Computed values

[HISS] V_N–O pair near the Si3N4/Al0.25Ga0.75N heterointerface on the polar faces, 1.2 Å inside a-Si3N4, from interface 1, the metal face (0001) of Al0.25Ga0.75N against Si3N4 (remark: one site in one model; not checked against measurements): binding energy of O relative to a free O atom (positive if bound), charge state +1 before and after binding = 9.06 eV, energy gain upon attaching an isolated oxygen atom with the electron chemical potential at the VBM of Al0.25Ga0.75N = 6.17 eV, BE w.r.t. free O atom (positive = bound, midgap EF in Al0.25Ga0.75N) = 9.06 eV, BE w.r.t. free O atom (positive = bound, EF at Al0.25Ga0.75N CB edge) = 6.88 eV
[HSE06] O at a regular As–As bond near the interface of Al2O3 on In0.5Ga0.5As(001) with an As-terminated surface, in the In0.5Ga0.5As, 1.2 Å away from interface 1 with Al2O3, top (001) face, arsenic termination (remark: one site in one model; includes a wider rearrangement of the stack; not checked against measurements): binding energy of O relative to a free O atom (positive if bound), charge state 0 before and after binding = 4.95 eV